r2SCAN meta-GGA run on Ba4 Ir1 O8 Ti1 in No. 65 finished: formation energy per atom = -2.72 eV/atom
r2SCAN+rVV10 run on At2 Fr2 O1 Rb2 in No. 139 finished: formation energy per atom = -1.40 eV/atom